formula	symmetry	system	theory	change in total cell magnetisation on addition of one sulfur atom [μB]
Zr<sub>4</sub>MoC<sub>5</sub>	#166	S interstitial (S<sub>i</sub>)	r²SCAN	0.00
Al<sub>7</sub>C<sub>3</sub>N<sub>3</sub>	#186	S interstitial (S<sub>i</sub>)	r²SCAN	0.00
Y<sub>5</sub>Zr<sub>3</sub>N<sub>8</sub>	#166	S interstitial (S<sub>i</sub>)	r²SCAN	0.00